- PdPt3Ag4 (space group C222): PET-MAD-S 1.6 (machine-learned potential) bulk modulus B0 147 GPa
- BaCaAu2AsP (space group C2/m): PBEsol bulk modulus B0 68 GPa